formula	symmetry	case	functional	remark	principal ²⁹Si hyperfine value (smallest in size) [MHz]	principal ²⁹Si hyperfine value (middle in size) [MHz]	principal ²⁹Si hyperfine value (largest in size) [MHz]
4H-SiC	P63mc	C on Si's site next to Cl on C's site, 4H polytype, charge +2, spin 1/2, on the hexagonal site of Si and the quasi-cubic site of C, about Cs symmetry, nucleus: Si with 4 C at 1.87 to 1.91 Å, 2.61 Å from the atom with the most spin, mean of 2 alike	DFT-HSE06	the isotropic part lacks core polarization	-51.9	-53.5	-63.1
sinoite (Si2N2O)	-	Cr_{Si} defect, charge 0, spin 1, about C1 symmetry, nucleus: Si with 1 O at 1.62 Å and 3 N at 1.71 to 1.73 Å, 3.14 Å from the atom with the most spin	DFT-HSE06	the isotropic part lacks core polarization	-7.43	-7.76	-10.3
alpha-quartz SiO2	P3_221	Al_{Si}-Sn_{Si}, charge 0, spin 1/2, about C1 symmetry, nucleus: Si with 4 O at 1.61 to 1.62 Å, 3.68 Å from the atom with the most spin	DFT-HSE06	HSE06, which gave the structure, may spread the hole too far; the isotropic part lacks core polarization	7.72	9.71	9.99
diamond cubic Si	Fd-3m	Pt on Si's site next to Zn on Si's site, charge -1, spin 1/2, about Cs symmetry, nucleus: Si with 4 Si at 2.35 to 2.36 Å, 5.9 Å from the atom with the most spin, mean of 2 alike	DFT-HSE06	sensitive to the k-mesh; the isotropic part lacks core polarization	-20.5	-21.1	-31.4